Calculated properties

PBEsol predicts that Ag_{Ca} in a sheet of CaMgSbI (1 of 8 replaced) (remark: doubtful: the moment doesn't fit the electron count, so bands are partly filled on this k-mesh) has a total spin moment m_s of the cell of 0.553 Bohr magnetons and a largest atomic spin magnetic moment of 0.053 Bohr magnetons. DSH predicts that As_{S} in SrCuSF [#129] (1 of 8 replaced) (remark: doubtful) has a total spin moment m_s of the cell of 1 Bohr magnetons. r²SCAN+D3(BJ) gives Ag substituting for Hg (site 2 of 2) in MgHgZnS3 [P3m1] (1 in 6) (remark: doubtful: the moment doesn't fit the electron count, so bands are partly filled on this k-mesh) a total spin moment m_s of the cell of 0.556 Bohr magnetons and a largest atomic spin magnetic moment of 0.086 Bohr magnetons. r²SCAN+D3(BJ)-ATM predicts that a neutral Rb vacancy in Rb2PdF3Br [Amm2] (28-atom cell) has a total spin moment m_s of the cell of 1 Bohr magnetons and a largest atomic spin magnetic moment of 0.158 Bohr magnetons. PBEsol predicts that Si_{As} in ordered CsSrP0.5As0.5 [#99] (doped with 25% silicon) has a total spin moment m_s of the cell of 1 Bohr magnetons. PBEsol gives Co_{Ir} in fcc Ir [#225] (doped with 3.7% cobalt) (remark: doubtful) a total spin moment m_s of the cell of 1.631 Bohr magnetons and a largest atomic spin magnetic moment of 1.116 Bohr magnetons. PBEsol predicts that Co substituting for Cu in BeCu2SiS4 [I-42m] (1 in 10) has a total spin moment m_s of the cell of 2 Bohr magnetons and a largest atomic spin magnetic moment of 1.456 Bohr magnetons. optB88-vdW gives Sn_{Bi} in BaAgBiSe3 [#11] (1 of 4 replaced) (remark: doubtful) a total spin moment m_s of the cell of 0.388 Bohr magnetons and a largest atomic spin magnetic moment of 0.069 Bohr magnetons. r2SCAN predicts that neutral V_{Mg} (5-fold site) in Mg2CuTeO6 [#1] (30-atom simulation cell) has a total spin moment m_s of the cell of 3 Bohr magnetons and a largest atomic spin magnetic moment of 0.932 Bohr magnetons. DSH predicts that Ge_{In} (next to 1 As and 3 P) in In2Ga4PAs5 [#156] (1 of 8 replaced) (remark: doubtful) has a total spin moment m_s of the cell of 0.000 Bohr magnetons and a largest atomic spin magnetic moment of 0.000 Bohr magnetons. WC gives Ta_{Zr} in Ba2ZrPdO6 [#225] (1 of 4 replaced) (remark: doubtful) a total spin moment m_s of the cell of 0.107 Bohr magnetons and a largest atomic spin magnetic moment of 0.023 Bohr magnetons. HSE06 gives Co_{Fe} in Hf2Fe2Zn [#127] (1 of 12 replaced) (remark: doubtful) a total spin moment m_s of the cell of 20.07 Bohr magnetons. PBEsol predicts that Ga_{Pb} in pyrite-type PbO2 (1 of 8 replaced) has a total spin moment m_s of the cell of 1.031 Bohr magnetons and a largest atomic spin magnetic moment of 0.130 Bohr magnetons. r2SCAN gives Zn substituting for Cu in delafossite CuFeO2 [R-3m] (25% Zn) a total spin moment m_s of the cell of 19 Bohr magnetons and a largest atomic spin magnetic moment of 4.069 Bohr magnetons. r²SCAN+D3(BJ)-ATM predicts that Zr_{Zn} in ZnO2 [#205] (1 of 16 replaced) has a total spin moment m_s of the cell of 2 Bohr magnetons and a largest atomic spin magnetic moment of 0.178 Bohr magnetons. PBEsol predicts that As_{Se} in a sheet of BiSeBr (1 of 12 replaced) has a total spin moment m_s of the cell of 1 Bohr magnetons and a largest atomic spin magnetic moment of 0.242 Bohr magnetons. PBEsol gives Co_{Ni} in ScTiIrNi [#216] (1 of 8 replaced) (remark: doubtful) a total spin moment m_s of the cell of 0.421 Bohr magnetons. Hartree-Fock gives As_{Se} (site 2 of 3) in ordered CsLaS0.5Se1.5 [#156] (doped with 8.33% arsenic) a total spin moment m_s of the cell of 1 Bohr magnetons and a largest atomic spin magnetic moment of 0.395 Bohr magnetons. PBEsol gives Ni_{Sc} in thortveitite-type Sc2Si2O7 (1 of 6 replaced) a total spin moment m_s of the cell of 0.999 Bohr magnetons and a largest atomic spin magnetic moment of 0.767 Bohr magnetons. PBEsol+U predicts that Ni_{Zn} in ordered Mg0.25Cd0.25Zn0.5O [#38] (1 of 8 replaced) has a total spin moment m_s of the cell of 2 Bohr magnetons and a largest atomic spin magnetic moment of 1.752 Bohr magnetons. PBEsol gives Mo_{Cr} in Rb3CrO8 [#121] (1 of 4 replaced) a total spin moment m_s of the cell of 4 Bohr magnetons and a largest atomic spin magnetic moment of 0.988 Bohr magnetons. r2SCAN gives Hg_{Al} in La2ScAlO6 [#14] (1 of 4 replaced) a total spin moment m_s of the cell of 1 Bohr magnetons and a largest atomic spin magnetic moment of 0.272 Bohr magnetons. LDA gives neutral V_{Ge} (site 1 of 3) in ordered Sn0.0625Ge0.1875Si0.75 [#1] (48-atom simulation cell) a total spin moment m_s of the cell of 0.000 Bohr magnetons and a largest atomic spin magnetic moment of 0.000 Bohr magnetons. WC predicts that Sb_{Te} (6-fold site) in BaCaMnTe3 [#63] (1 of 18 replaced) (remark: not the ground state) has a total spin moment m_s of the cell of 29 Bohr magnetons and a largest atomic spin magnetic moment of 4.325 Bohr magnetons. PBEsol+U gives neutral Cu_{i} in Ag2AuGaF6 [#12] (30-atom simulation cell) a total spin moment m_s of the cell of 1 Bohr magnetons and a largest atomic spin magnetic moment of 0.438 Bohr magnetons. AM05 predicts that a neutral Sc vacancy (site 2 of 2) in Sc2TiVO6 [R3] (40-atom cell) (remark: not the ground state) has a total spin moment m_s of the cell of 9 Bohr magnetons and a largest atomic spin magnetic moment of 1.860 Bohr magnetons. PBEsol gives neutral Al_{Ta} (site 2 of 2) in LaAlTa2O8 [#8] (24-atom simulation cell) (remark: doubtful) a total spin moment m_s of the cell of 2 Bohr magnetons and a largest atomic spin magnetic moment of 0.884 Bohr magnetons. MS0 predicts that Br_{O} in La2C2N4O [#15] (1 of 6 replaced) has a total spin moment m_s of the cell of 1 Bohr magnetons and a largest atomic spin magnetic moment of 0.134 Bohr magnetons. r²SCAN+rVV10 gives Mn_{Sn} in Cu2ZnSnS4 [#121] (1 of 4 replaced) (remark: doubtful: the moment doesn't fit the electron count, so bands are partly filled on this k-mesh) a total spin moment m_s of the cell of 3.111 Bohr magnetons and a largest atomic spin magnetic moment of 3.877 Bohr magnetons. r²SCAN+D3(BJ) gives Sc_{Zr} in ZrNb3O6 [#148] (1 of 4 replaced) a total spin moment m_s of the cell of 1 Bohr magnetons and a largest atomic spin magnetic moment of 0.129 Bohr magnetons. r2SCAN predicts that Co substituting for Mg in Mg2SiO4 [Fd-3m] (1 in 16) has a total spin moment m_s of the cell of 3 Bohr magnetons and a largest atomic spin magnetic moment of 2.606 Bohr magnetons. r2SCAN predicts that Mo_{Ga} in zinc-blende GaAs (1 of 16 replaced) has a total spin moment m_s of the cell of 1 Bohr magnetons and a largest atomic spin magnetic moment of 0.828 Bohr magnetons.